First-principles data

r2SCAN+rVV10 with HSE06 band edges predicts that P-3m1 PtSe2(0001) on R-3c Ga2O3(0001) (remark: this method failed a lab check: a barrier's change between two metals on one substrate) has an Ec − EF at the interface of 2.39 eV and an EF − Ev at the interface of 2.24 eV.
r2SCAN+rVV10 predicts that orthorhombic MgTi2O5(001) on cubic SrTiO3(100) has an ideal work of separation (W_sep) of 1.19 J/m^2, a shortest interatomic distance across the interface of 1.95 Å and an interfacial dipole energy of -1.39 eV.
DFT (r2SCAN) predicts that the Si(100)–Ti2AlC interface has a specific interfacial energy of 0.14 J/m^2.
r2SCAN+rVV10 predicts that monoclinic Ni5Ge3(100) on rhombohedral KDyS2(0001) (remark: this method failed a lab check: work of separation) has an ideal work of separation (W_sep) of 0.41 J/m^2.
r2SCAN+rVV10 gives P43212 Cu2S(100) on F-43m AlSb(110) an ideal work of separation (W_sep) of 0.64 J/m^2, a shortest interatomic distance across the interface of 2.23 Å and an interfacial dipole energy of 0.33 eV.
r2SCAN+rVV10 gives hexagonal Sc5Ge3(0001) on hexagonal Os(0001) an ideal work of separation (W_sep) of 3.84 J/m^2, a shortest interatomic distance across the interface of 2.49 Å and a contact potential of -1.22 eV.
r2SCAN+rVV10 with HSE06 band edges gives Fm-3m K2Se(110) on Pnna BiTaO4(010) a ΔEv (K2Se relative to BiTaO4) of 1.94 eV and a ΔEc (K2Se relative to BiTaO4) of 0.69 eV.
r2SCAN+rVV10 predicts that cubic GeTe(100) on rhombohedral AgScO2(01-12) has an ideal work of separation (W_sep) of 0.60 J/m^2, a shortest interatomic distance across the interface of 2.02 Å and an interfacial dipole energy of 0.74 eV.
r2SCAN+rVV10 gives Pb(001) deposited on LaScO3(100) (remark: this method failed a lab check: a work of adhesion's change between two substrates) a separation work of 0.56 J/m^2, an interfacial work of adhesion (bounded above by 2γ of the metal) of 0.56 J/m^2 and a Young's contact angle of 78 degrees.
hybrid DFT (HSE06) predicts that B in place of Ge or Si at the interface of Ti5Si3(0001) on Si0.5Ge0.5(111) (1.88×10¹⁴ per cm²) (remark: another sort of site lies lower; an idealized interface; the same calculation in r2SCAN failed its lab check) has a ΔφBn, doped minus clean interface of -0.06 eV.
r2SCAN+rVV10 with HSE06 band edges predicts that Ir(001) deposited on LaScO3(001) has an Ec − EF at the interface of 2.96 eV.
r2SCAN+rVV10 predicts that cubic ScAl3(111) on rhombohedral Bi2Te2Se(0001) (remark: this method failed a lab check: work of separation) has an ideal work of separation (W_sep) of 0.57 J/m^2.
r2SCAN with HSE06 band edges gives the 6H-SiC(0001)–HfSn interface (remark: this method failed its lab check) an Ec − EF at the interface of 0.62 eV and an EF − Ev at the interface of 2.28 eV.
r2SCAN+rVV10 with HSE06 band edges gives the orthorhombic Ag3AsS4(110)/orthorhombic AgCd2GaS4(110) interface a ΔEv (Ag3AsS4 relative to AgCd2GaS4) of 0.14 eV and a ΔEc (Ag3AsS4 relative to AgCd2GaS4) of -0.49 eV.
a dielectric-dependent hybrid+SOC gives an AgTaO3/LaScO3 heterostructure, pseudomorphic on PrScO3(001) a ΔEv (AgTaO3 relative to LaScO3) of 0.697 eV, a calculated Eg(AgTaO3) of 3.173 eV and a calculated Eg(LaScO3) of 6.182 eV.
r2SCAN+rVV10 predicts that P6422 TaSi2(10-11) on P-4m2 InGaSb2(100) [zincblende (110)] (remark: this method failed a lab check: work of separation) has an ideal work of separation (W_sep) of 1.27 J/m^2.